Computed values

Q: What does HISS give for the (001) CsBeF3 surface (space group P212121, orthorhombic) (6.5 Å thick) (remark: doubtful: it includes the strain energy of another functional's geometry)?
A: The surface energy γ is 0.1 J/m2.

Task: estimate the DFT-r2SCAN result for the (001) Ta5Sb4 surface (space group I4/m, tetragonal) (7.0 Å thick).
Answer: calculated band gap 0.0 eV

Q: What does PET-OMat-S (machine-learned potential) give for Zr2AuC (space group Cmcm, orthorhombic)?
A: The bulk modulus is 146 GPa.

Task: estimate the DFT-HSE06 result for the (010) YNbN2O surface (space group Pmc21, orthorhombic) (18.5 Å thick).
Answer: mean nearest-neighbor separation 2.009 Å, slab thickness between the outermost nuclei 16.83 Å and minimum nearest-neighbour distance 1.861 Å